DFT results

Within r²SCAN+rVV10, NH2TeF5 in P21 is found to have a mean N Bader volume of 15.8 Å^3, a mean H Bader volume of 2.9 Å^3, a mean Te Bader volume of 8.2 Å^3 and a mean F Bader volume of 15.1 Å^3.